Calculated properties

Co3FePt in #11, (010)-oriented surface, film thickness 3.6 Å
functional: DFT-PBEsol
N(E) within ~0.2 eV of E_F: 1.260 states/eV per atom
spin polarization P close to the Fermi level: -69.66 %
largest on-site spin moment: 2.920 Bohr magnetons

Ti4Nb3Pt2, (10-10) film, about 8 Å thick (on the ordered crystal's own axes)
functional: rev-vdW-DF2
work function Φ: 4.06 eV

Ti2C (dititanium carbide) in #164
functional: SevenNet-0 (machine-learned potential)
ΔE_f: -0.74 eV/atom

FeTi2V3 in #166, Mn_{Ti}, on 1 of 8 sublattice sites
functional: DFT-PBEsol
remark: doubtful
M_tot per cell: 0.667 Bohr magnetons